- PbMnCl6 in Pmma: DFT-LDA maximum spin magnetic moment on a single atom 3.633 μB
- Li2MgMnPd4 in R-3m, -3.6% biaxial strain in (0001), no Poisson relaxation: GGA-PBE D(E) averaged from about 0.2 eV below to about 0.2 eV above EF 0.233 states/eV per atom, degree of spin polarisation around EF -3.40 %, maximum spin magnetic moment on a single atom 3.915 μB